First-principles data

## Sn$_2$Mo$_2$S$_5$Se$_3$ (Cm, #8)
HISS results
calculated direct band gap: 1.195 eV

## Cs2In2As2O (C2/m), (010) surface, 4.3 Å film
DFT-PBEsol results
E$_{surf}$: 0.42 J/m2

## Cs$_2$PtP$_2$ (cesium platinum phosphide) (Cmcm, #63), neutral vacant cesium site (14-fold site), 30-atom cell
hybrid DFT (HSE06) results
calculated gap between the highest occupied and lowest unoccupied levels: 0.000 eV

## Zr4RuRh (P4/mmm)
r2SCAN+rVV10 results
density of states within about 0.2 eV of the Fermi energy: 0.732 states/eV per atom

## Ga$_2$V$_2$O$_7$ (gallium vanadium oxide) (C2/m, #12), (010) surface, 12.8 Å film
DFT (LDA) results
magnetization M: 0.18 μB per atom

## Ti2Hf2MoC5 (R-3m), V substituting for Hf, 1 in 8
DFT (r2SCAN) results
a: 3.143 Å
c-axis lattice parameter: 38.41 Å
doped-site bond distance d$_{avg}$, averaged over the 6 nearest neighbours: 2.173 Å
per-atom volume change ΔV/V$_0$: -1.144 %

## Ti-Co-Al compound TiCoAl$_2$ (R$\bar{3}$m, #166)
DFT-PBEsol results
lowest Γ-point phonon frequency excluding acoustic modes (imaginary reported as negative): 79.07 cm-1

## Mg-Au-Ag-Hg compound Mg$_2$Au$_3$Ag$_2$Hg$_2$ (Cm, #8)
DFT-PBEsol results
density of states within about 0.4 eV of the Fermi energy: 0.261 states/eV per atom

## Al$_2$Ge$_2$O$_7$ (C2/c, #15), (001) surface, 9.1 Å film
SCAN results
calculated direct band gap: 4.051 eV

## Cd$_3$HgZn$_3$Te$_7$ (cadmium mercury zinc telluride) (R3m, #160)
hybrid DFT (HSE06) results
calculated widest DOS gap near the Fermi level E$_F$: 1.177 eV
calculated gap between the highest occupied and lowest unoccupied levels: 1.177 eV

## W2TiMoTe8 (P-6m2), neutral Ti-on-W antisite, 36-atom cell
HSE12s results
density of states within about 0.4 eV of the Fermi energy: 0.236 states/eV per atom

## Ba-Rh-Zn compound BaRh$_2$Zn (R3m, #160), (11$\bar{2}$0) surface, 8.7 Å film
hybrid DFT (HSE06) results
density of states within about 0.2 eV of the Fermi energy: 0.555 states/eV per atom

## Pd-Pb compound PdPb$_2$ (I4/mcm, #140)
DFT-PBEsol results
ΔE$_f$: -0.22 eV per atom

## Rh$_6$B$_2$Sn$_3$Bi$_2$ (P$\bar{6}$2m, #189), palladium substitutional on rhodium, 1 in 12
hybrid DFT (HSE06) results
density of states within about 0.4 eV of the Fermi energy: 0.364 states/eV per atom

## Ca$_4$PAsBr$_2$ (P2/m, #10)
DFT (r2SCAN) results
a: 7.404 Å
b: 4.274 Å
c-axis lattice parameter: 7.456 Å

## RbAlPH (P6$_3$mc, #186), arsenic substitutional on phosphorus, 1 in 18
DFT (LDA) results
calculated widest DOS gap near the Fermi level E$_F$: 1.970 eV
calculated gap between the highest occupied and lowest unoccupied levels: 1.970 eV

## BaMg2MnSe4 (P21/m), neutral Se vacancy (next to 4 Mg), 32-atom cell
N12 results
total magnetization of the cell: 0.004 Bohr magnetons
maximum spin magnetic moment on a single atom: 3.790 Bohr magnetons

## Mo2SeTe3 (C2/m), sheet, 2 layers
HSE12 results
ionization energy: 5.54 eV

## CoCuSnBi (P3m1), (11-20) surface, 6.1 Å film
HSE12 results
remark: doubtful: it includes the strain energy of another functional's geometry
E$_{surf}$: 1.05 J/m2

## Cs$_4$FeO$_3$ (cesium iron oxide) (P$\bar{1}$, #2), neutral vacant cesium site (site 4 of 4), 32-atom cell
hybrid DFT (HSE06) results
calculated widest DOS gap near the Fermi level E$_F$: 1.698 eV
calculated gap between the highest occupied and lowest unoccupied levels: 1.698 eV
total magnetization of the cell: 15 Bohr magnetons
maximum spin magnetic moment on a single atom: 3.568 Bohr magnetons

## MgVRu2 (P4/mmm), (110) surface, 8.4 Å film
optB88-vdW results
density of states within about 0.2 eV of the Fermi energy: 0.860 states/eV per atom

## In4GaAs5 (I-4m2), (100) surface, 8.5 Å film
hybrid DFT (HSE06) results
EA: 3.83 eV

## RbGaP (rubidium gallium phosphide) (C2/m, #12), (010) surface, 5.9 Å film
DFT-PBEsol results
calculated band gap: 0.20 eV

## Pt-Au compound Pt$_2$Au$_3$ (R$\bar{3}$m, #166), (10$\bar{1}$1) surface, 9.8 Å film
hybrid DFT (HSE06) results
density of states within about 0.2 eV of the Fermi energy: 0.428 states/eV per atom